Computed values

oxygen vacancy near the a-ZrO2/a-SiO2 interface, mixed Si/Zr coordination (2 Si, 1 Zr), 1.4 Å inside a-SiO2 from interface 2, EF at the top of the a-ZrO2 valence band, μ set by molecular O2
functional: HSE06
remark: one site in one model; not converged with the cell's size; not checked against measurements
E_f (q = -1): 10.78 eV

adsorbed CHCHCH on Ni–Si-terminated NiSi(010) (lattice constants ordered b < a < c)
functional: optB88-vdW//rev-vdW-DF2
remark: the same calculation in rev-vdW-DF2 missed its lab check
formation energy (reference species: CH4(g), H2(g)): 2.74 eV